r2SCAN gives Ca$_4$GeAs (space group P4/mmm, tetragonal) a colour CIELAB (L*) of 61, a colour CIELAB (a*) of -3, a colour CIELAB (b*) of -2 and a colour CIELAB (C*) of 4.